{"compound": "low-density a-InGaZnO4 (ρ = 5.24 g/cm³)", "system": "O atom (bonded to 1 In, 1 Ga and 1 Zn at 1.80 to 2.10 Å), no defects, quench #3", "method": "r2SCAN with semicore states", "remark": "such values missed their lab check; a learned potential made the glass", "¹⁷O NMR quadrupolar coupling parameter C_Q [MHz]": 5.54}
{"compound": "3C-SiC", "space_group": "F-43m", "system": "Cu on C's site, charge +3, Cu relaxed off the site, like an interstitial beside a vacancy, no free-carrier scattering, 1e20 defects/cm³", "method": "PBEsol (partly with r2SCAN force constants) + T-matrix and Boltzmann transport", "remark": "the same calculation in r2SCAN missed its lab check on dopants that give free carriers; the defect's scattering is probably a little low; may not be converged in the phonon mesh; from a small supercell, whose images affect the defect strongly", "lattice contribution to thermal conductivity at 300 K including boundary scattering with L_b = 20 nm [W m⁻¹ K⁻¹]": 26.0, "lattice contribution to thermal conductivity at 300 K including boundary scattering with L_b = 100 nm [W m⁻¹ K⁻¹]": 48.9, "lattice contribution to thermal conductivity at 300 K including boundary scattering with L_b = 1000 nm [W m⁻¹ K⁻¹]": 72.1}
{"compound": "In-Ga-Zn oxide (amorphous, 3:1:1 metal atomic ratio)", "system": "Ga atom (bonded to 5 O; 3.28 Å from the defect) at an O vacancy holding one H (charge +1; as H on metal; the missing O was bonded to 3 In; nearest metals In at 2.1 Å, In at 2.1 Å, In at 2.1 Å, Ga at 3.5 Å and In at 3.8 Å)", "method": "LAK on r2SCAN geometries", "remark": "such values missed their lab check; a learned potential made the glass", "⁷¹Ga C_Q [MHz]": 16.2}
{"compound": "a free-standing (001) film of 6 cation layers cut from monoclinic (P21/c) HfO2", "system": "with 2 × (O added as a peroxide) on each face per 26 Å² cell", "method": "r2SCAN+rVV10", "remark": "not checked against measurements; the k-mesh can miss a band edge", "E_ea relative to the bulk conduction-band edge (mean of both sides) [eV]": 4.34}
{"compound": "freestanding ZrO2 membrane with (011) faces and 8 cation layers, derived from the polar oIII polymorph (Pca2_1)", "system": "polar axis: c, surface substitution: O by NH, 3 per face, cell area: 38 Å²", "method": "HSE06 on r2SCAN+rVV10 geometries", "remark": "not checked against measurements; it may have no barrier to the lower form; sensitive to the arrangement of H; only metastable; the k-mesh can miss a band edge", "ionisation energy E_I on the P+ side [eV]": 4.62, "E_vac − E_VBM at the negative polar surface [eV]": 5.73, "electron affinity of the positive polar surface [eV]": 0.84, "E_ea (negatively polarised face) [eV]": 1.95, "calculated bandgap (counting any surface states) [eV]": 3.78}
{"compound": "surface-fluorinated α-Al2O3(0001), 15.3 F nm⁻²", "system": "reaction Al* + 3 F* + H2O(g) → Al vacancy + AlF2(OH)(g) + HF(g) at a top Al atom (originally bonded to 3 O and 3 F), 1.37 nm² supercell", "method": "HSE06-D3(BJ)//r2SCAN+rVV10", "remark": "r2SCAN+rVV10 missed its lab check on which materials etch", "total reaction energy per atom removed [eV]": 5.03}
{"compound": "Si in place of Ga at the 180° domain wall on (21-30) in wurtzite GaN", "system": "an IDB* with a kink every 2½ cells, whose step moves those kinks, charge +1, one defect per 87 Å² of wall", "method": "LDA on r2SCAN+rVV10 geometries", "remark": "not checked against measurements; uncorrected for its images' field, which can attract the wall", "defect–domain-wall binding energy (positive = attractive) [eV]": 0.185, "absolute difference in defect energy between the two domains [eV]": 0.000}
{"compound": "N replacing O in the TiN(001) / a-SiO2 / TiN(001) stack with 1.7 O atoms per nm² in excess", "system": "interface 1, 1.9 Å from the electrode's outermost plane, site bonded to 2 Si and 1 Ti, 8.6×10¹³ /cm²", "method": "LAK", "remark": "one site in one model", "change in the electrode's Bader electron count caused by the defect": -0.46, "Bader partial charge of N [e]": -2.24}
{"compound": "Lu/Nb-codoped HfO2 in the antipolar Pbca phase, 12.5 cation% Lu and 12.5 cation% Nb", "system": "no applied stress, one SQS realization with cell contents Hf24Lu4Nb4O64", "method": "LDA", "remark": "not checked against measurements", "minimum pseudocubic lattice parameter [Å]": 4.952, "middle pseudocubic lattice parameter [Å]": 5.010, "longest cell edge in the pseudocubic setting [Å]": 5.178}
{"compound": "the gas-phase reaction Ni(tfac)2 → Ni(tfac) + tfac", "system": "tfac: trifluoroacetylacetonato", "method": "a collision-limit estimate on ωB97M(2)//PBE0-D3(BJ)", "remark": "not checked against measurements; a ground state's spin is unsure", "upper limit of log10 k∞ (k∞ in s⁻¹) at 200 °C": -19.3, "upper limit of log10 k∞ (k∞ in s⁻¹) at 300 °C": -12.1, "upper limit of log10 k∞ (k∞ in s⁻¹) at 400 °C": -7.0}
{"compound": "MIM capacitor with TiN(001) electrodes, amorphous HfO2 and amorphous SiO2 dielectrics and 1.7 added O per nm²", "system": "Ti atom (bonded to 1 C at 1.87 Å and 5 N at 2.11 to 2.35 Å; bonded to the added C; in the electrode's outer plane against the amorphous HfO2) at C on O's site (2.1 Å into the amorphous HfO2 from the electrode's outer plane) in a stack", "method": "PBEsol ΔSCF on r2SCAN geometries", "remark": "atoms' shifts narrowly missed their lab check; one small model of the interface; includes a wider rearrangement of the stack", "binding energy of the titanium 2p3/2 core level from the Fermi energy, calibrated using one experimental line [eV]": 455.51, "Ti 2p XPS chemical shift from the mean line of the electrode interior in the defect-free stack [eV]": -0.07, "initial-state contribution to the Ti 2p core-level shift relative to the mean line position inside the electrode without the defect [eV]": -0.58, "final-state shift ΔE_final(Ti 2p) from the defect-free electrode-interior average [eV]": 0.51}
{"compound": "low quartz (SiO2)", "system": "C–Li defect pair (C_{O}–Li_{i}), charge 0, C1 symmetry, local vibrational mode: the highest of 2 found about its light atoms, in a phonon gap", "method": "r2SCAN", "remark": "further local modes may be missing", "mode kinetic energy fraction on the defect C": 0.76, "fraction of the mode's kinetic energy on a Si atom 1.82 Å from the defect's C atom": 0.10, "fraction of the mode's kinetic energy on a Si atom 1.83 Å from the defect's C atom": 0.08, "vibration angle of the defect's C atom with respect to the c-axis [°]": 54}
{"compound": "amorphous In-Zn oxide (In:Zn = 5:1)", "system": "O atom (bonded to 1 In and 2 Zn at 1.87 to 2.07 Å), defect-free, quenched sample 2", "method": "r2SCAN with semicore states", "remark": "such values missed their lab check; a learned potential made the glass", "¹⁷O NMR quadrupolar coupling parameter C_Q [MHz]": 5.03}
{"compound": "polar orthorhombic (Pca21) Hf0.5Zr0.5O2 with Er on 12.5% of the cation sites and compensating vacancies on 3.12% of the O sites", "system": "stress-free, one quasi-random Hf14Zr14Er4O62 cell", "method": "LDA", "direction-averaged clamped-strain static permittivity": 24.9, "static dielectric tensor component ε_11 at fixed strain, with 1 along the long axis a": 20.8, "ε_22^S (static)": 24.9, "clamped static relative permittivity along the polar axis c": 29.0}
{"compound": "InGaZnO4:Ta (R3m) at a doping concentration of 7.7×10²⁰ cm⁻³ (6.25% of In replaced)", "system": "periodically doped crystal, Ga and Zn segregated by layer, neutral dopants, cell held at the pristine r2SCAN size and shape, no spin-orbit interaction", "method": "TASK on r2SCAN geometries", "remark": "the same calculation in HSE06 missed its lab check; the Fermi level is uncertain", "height of the Fermi level above the valence band top [eV]": 3.880, "doping-induced increase in optical bandgap [eV]": 1.243}
{"compound": "aqueous scission of the silicon–oxygen bond in Si(OH)F2-OSiH3 (a molecular model for SiO2) by H3PO4 in the presence of H3O⁺", "system": "associative route in 1 M pre-associated etchant with 3 extra explicit solvent waters", "method": "r2SCAN-D4/SMD//B3LYP-D4", "remark": "this method missed its lab check; the change with temperature is unreliable", "decadic logarithm of the Eyring–Polanyi rate per bond in s⁻¹ at 80 °C with the pre-formed etchant complex at 1 mol dm⁻³": 3.4, "decadic logarithm of the Eyring–Polanyi rate per bond in s⁻¹ at 160 °C with the pre-formed etchant complex at 1 mol dm⁻³": 3.3}
{"compound": "Cu/InP(110) (single adatom, bare surface)", "method": "r2SCAN+rVV10", "remark": "this method missed its lab check on barriers; a lower route may have been missed", "activation energy for adatom hopping along the easiest direction [eV]": 0.415}
{"compound": "the reaction SiI2N(CH3)2* → SiIN(CH3)2* + I* on Si-terminated tetragonal MoSi2(112)", "method": "RPBE//rev-vdW-DF2", "remark": "not checked against measurements", "reaction energy with each species adsorbed separately [eV]": -0.51}
{"compound": "rutile TiO2 with 2 Ta for Ti and 2 N for O in 8 formula units", "system": "lowest arrangement found, stress-free, space group P1, the ideal rutile cell's axes a ≤ b", "method": "PBEsol on r2SCAN+rVV10 geometries", "remark": "not checked against measurements", "average tantalum Born charge along a [e]": 7.85, "mean Born charge of tantalum in the b direction [e]": 7.70, "mean Born effective charge Z*_cc of Ta [e]": 8.70, "average titanium Born charge along a [e]": 5.85, "mean Born charge of titanium in the b direction [e]": 5.93, "mean Born effective charge Z*_cc of Ti [e]": 7.35}
{"compound": "NO adlayer on Si-terminated TaSi2(10-12)", "system": "supercell area of 1.53 nm²", "method": "RPBE//rev-vdW-DF2", "remark": "not checked against measurements; the surface itself rearranges; at best metastable in rev-vdW-DF2", "average adsorption energy per adsorbate at a coverage of 5.2 nm⁻² (negative if bound) [eV]": -1.74, "average adsorption energy per adsorbate at a coverage of 6.5 nm⁻² (negative if bound) [eV]": -1.68, "average adsorption energy per adsorbate at a coverage of 9.2 nm⁻² (negative if bound) [eV]": -1.40}
{"compound": "In-Ga-Zn oxide (amorphous, 1:2:1 metal atomic ratio)", "system": "Ga atom (bonded to 4 O; 3.91 Å from the defect) at an O vacancy (charge +2; the missing O was bonded to 1 In, 1 Ga and 1 Zn; nearest metals Zn at 2.1 Å, Ga at 2.7 Å, In at 2.9 Å, Zn at 3.4 Å and Ga at 3.5 Å)", "method": "HSE06 on r2SCAN geometries", "remark": "such values missed their lab check; a learned potential made the glass; includes a lasting rearrangement of the glass", "⁷¹Ga C_Q [MHz]": -17.9}
{"compound": "a-Ga2O3", "system": "Ga atom (bonded to 5 O; 3.40 Å from the defect) at interstitial H (charge -1; as a hydroxyl; nearest metals Ga at 2.4 Å, Ga at 2.4 Å, Ga at 2.8 Å, Ga at 3.2 Å and Ga at 3.4 Å)", "method": "r2SCAN", "remark": "such values missed their lab check; a learned potential made the glass; metals trap two of the electrons, and in HSE06 such forms are almost never as stable as charge +1; includes a lasting rearrangement of the glass", "⁷¹Ga C_Q [MHz]": -23.4, "quadrupolar asymmetry parameter η_Q": 0.42}
{"compound": "host Al-O bond close to the interface of an amorphous Al2O3 film on amorphous In3GaZn2O8", "system": "0.0 Å into the amorphous Al2O3 from interface 1, total charge 0, reaction: among the atoms of Al-O + H2, a step that breaks In-O, In-O, Zn-O, O-Al, O-Al, Al-O and H-H and forms Ga-H, Ga-O, In-H, Zn-O, Zn-O, O-Al, O-H and Al-O", "method": "HSE06 + transition-state theory with a kT/h prefactor", "remark": "one path at one site in one model; a more direct path may be much lower; may include a change elsewhere in the stack; more than one step, with one saddle converged; not checked against measurements", "common logarithm of the forward rate coefficient in s⁻¹, with zero-point correction, at 125 °C": -19.0, "common logarithm of the forward rate coefficient in s⁻¹, with zero-point correction, at 400 °C": -5.7, "log10 of the reverse-reaction rate per second with zero-point vibrational energy correction, 125 °C": -13.6, "log10 of the reverse-reaction rate per second with zero-point vibrational energy correction, 400 °C": -2.6}
{"compound": "dissociation of adsorbed CH3CH(CH2)NC into adsorbed CH3C(CH2)NC and H on Ni(111)", "method": "r2SCAN+rVV10//rev-vdW-DF2", "remark": "the same calculation in rev-vdW-DF2 missed its lab check", "activation energy from the adsorbed reactant [eV]": 0.35}
{"compound": "the gas-phase dissociation GaMe2(vinyl) → GaMe2 + C2H3", "method": "CCSD(T)//ωB97X-D3(BJ)", "remark": "not checked against measurements", "bond dissociation energy D_0 [eV]": 3.68}
{"compound": "CH2C(CH)CH2 on β-Mo2N(001) with both Mo and N atoms in the terminating layer", "method": "rev-vdW-DF2", "remark": "this method missed its lab check; the program warned about an electronic state", "formation energy with CH4(g) and H2(g) as reference states [eV]": 2.30}
{"compound": "gas-phase reaction H2O → OH + H", "method": "a collision-limit estimate on r2SCAN-D4//PBE0-D3(BJ) with Lindemann falloff", "remark": "not checked against measurements", "log10 of the upper limit to the rate constant in s⁻¹ at 300 °C in 100 Pa of N2": -34.9}
{"compound": "wurtzite AlN(0001) film sandwiched between N-terminated HfN(111) electrodes under short-circuit conditions", "system": "single-domain slab with 8 cation planes, HfN in the NaCl structure strained to fit it, atomically abrupt interfaces", "method": "r2SCAN+rVV10", "remark": "not checked against measurements", "out-of-plane polarization ratio P_mid-film/P_bulk [%]": 103}
{"compound": "isolated system of one neutral potassium atom and one neutral copper atom", "system": "zero of energy at infinitely separated atoms, lowest electronic state obtained", "method": "scalar-relativistic CCSD(T)", "remark": "not checked against measurements", "interaction potential at an internuclear distance of 0.5 Å [eV]": 1050.0, "interaction potential at an internuclear distance of 0.6 Å [eV]": 556.8, "interaction potential at an internuclear distance of 0.7 Å [eV]": 306.7, "interaction potential at an internuclear distance of 0.8 Å [eV]": 180.5, "interaction potential at an internuclear distance of 0.9 Å [eV]": 112.3, "interaction potential at an internuclear distance of 1 Å [eV]": 72.06}
{"compound": "C_B next to an adsorbed H atom in freestanding single-layer h-BN", "method": "rev-vdW-DF2", "remark": "a lower bound, as the guest's own compounds aren't counted; not checked against measurements", "E_form (neutral), B-rich, C from graphite and H from H2(g) [eV]": 3.09, "E_form (neutral), N-rich, C from graphite and H from H2(g) [eV]": 0.54}
{"compound": "gaseous [Ag(iPr-fmd)]2", "system": "iPr-fmd: N,N'-diisopropylformamidinato", "method": "PBE0-D3(BJ)", "central-atom-to-ligand Ag-N distance [Å]": 2.093, "central Ag atomic charge from intrinsic atomic orbitals [e]": 0.50, "central-atom Ag charge from Bader charge analysis [e]": 0.47, "r(M···M) between the two central atoms [Å]": 2.749}
{"compound": "(In + Mo)-doped rutile TiO2 (8-f.u. cell, Ti sites substituted with 2 In and 1 Mo)", "system": "stress-free Imm2 phase, lowest-energy configuration sampled, parent rutile axes ordered a ≤ b", "method": "LDA", "remark": "not checked against measurements; undoped rutile TiO2 comes out much too soft; includes local shifts around the defects", "average Ti polar off-centering along a [Å]": 0.047, "mean polar off-centring of titanium along the b axis [Å]": 0.047, "average polar displacement of Ti along c [Å]": 0.000}